Simulation summary

Formula; System; Functional; Remark; Result
reaction N2H4* → 2 NH2* on Ru(0001) precovered with 0.6 cymene per nm²; 1.59 nm² cell, cymene: p-cymene; optB88-vdW//rev-vdW-DF2; "the same calculation in rev-vdW-DF2 missed its lab check on clean surfaces' barriers; any barrier to entering the layer is left out"; energy of the transition state relative to the gas-phase reactant -1.18 eV
Cl atom transfer from adsorbed SiHCl3 to the Si-terminated C54-TiSi2(111) surface, leaving SiHCl2*; -; RPBE//rev-vdW-DF2; a lower path, on which other bonds change too, may exist; energy of the transition state relative to the gas-phase reactant 1.21 eV
reaction Rh(C2H4)2(Cp)* → Rh(cyclo[CCHCHCHCH])(C2H4)2* + H* on Rh(111) precovered with 12.7 H per nm²; lateral cell area: 1.57 nm²; optB88-vdW//rev-vdW-DF2; "the same calculation in rev-vdW-DF2 missed its lab check on clean surfaces' barriers; any barrier to entering the layer is left out"; energy of the transition state relative to the gas-phase reactant -0.71 eV
the reaction MoH2Cp2* → MoHCp2* + H* on Mo(110) precovered with 11.4 NH per nm²; 1.75 nm² cell; optB88-vdW//rev-vdW-DF2; the same calculation in rev-vdW-DF2 missed its lab check on clean surfaces' barriers; energy of the transition state relative to the gas-phase reactant 0.91 eV
CH3OH(a) → CH3(a) + OH(a) on fluorine-precovered iridium (111) at 13.6 F nm⁻²; lateral cell area: 1.03 nm²; RPBE//rev-vdW-DF2; "any barrier to entering the layer is left out; only an estimate, as no saddle converged"; energy of the transition state relative to the gas-phase reactant 0.74 eV
MoO2Cl2(ads) → MoO2Cl(ads) + Cl(ads) on tetragonal MoSi2(112) (Si termination, Si precoverage 16.9 nm⁻²); lateral cell area: 1.24 nm²; RPBE//rev-vdW-DF2; "the layer has a lower arrangement that the search missed; the surface itself rearranges; counts from the reactant's rearranged layer"; "energy of the transition state relative to the gas-phase reactant -0.68 eV; energy of the transition state less that on the clean surface, both relative to the gas 0.52 eV"
the reaction Cu(acac)2* → Cu(acac)* + acac* on Al-terminated θ-CuAl2(001) precovered with 5.5 C2H5 per nm²; 1.83 nm² cell, acac: acetylacetonate; r2SCAN+rVV10//rev-vdW-DF2; "the same calculation in rev-vdW-DF2 missed its lab check on clean surfaces' barriers; the surface itself rearranges; the layer rearranges into a higher form than its reference, and a lower one may exist; getting through the layer probably has a higher barrier"; energy of the transition state relative to the gas-phase reactant -0.70 eV
breakup of surface-bound SiI3OC(CH3)(CHC(CH3)(O)) into surface-bound acac and SiI3 fragments on the PtSi(011) slab terminated by silicon (bulk cell edges b < a < c); acac: acetylacetonate; r2SCAN+rVV10//rev-vdW-DF2; "the same calculation in rev-vdW-DF2 missed its lab check; only an estimate, as no saddle converged"; energy of the transition state relative to the gas-phase reactant -1.93 eV
surface dissociation step SiCl3N(CH3)2* + * → SiCl2N(CH3)2* + Cl* on Co/Si-terminated CoSi(100); -; rev-vdW-DF2; "this method missed its lab check; DFT didn't follow the whole path"; energy of the transition state relative to the gas-phase reactant -0.78 eV